compound  case  functional  ω_max of the guest (harmonic, fixed sheet) [cm⁻¹]  ω_harm of the guest (2nd highest mode, fixed sheet) [cm⁻¹]  ω_harm of the guest (3rd highest mode, frozen sheet) [cm⁻¹]  imaginary frequency ν_i of the reaction-coordinate mode (fixed membrane) [cm⁻¹]
one HF molecule interacting with a free-standing graphene sheet with a naphthalene-shaped ten-atom vacancy whose 8 edge atoms are each bonded to one H atom  at the TS for diffusion through the layer  r2SCAN+rVV10  3968  216  157  194